Computed values

formula	system	functional	remark	Hf-177 isotropic HFCC [MHz]	¹⁷⁷Hf anisotropic hyperfine parameter b (A∥ = a + 2b) [MHz]
monoclinic HfO2	N at an interstitial site, charge +2, spin 1/2, about C1 symmetry, nucleus: Hf with 7 O at 2.06 to 2.27 Å and 1 N at 2.40 Å, 2.4 Å from the atom with the most spin	r2SCAN on HSE06 geometries	the isotropic part lacks core polarization	-8.86	-0.76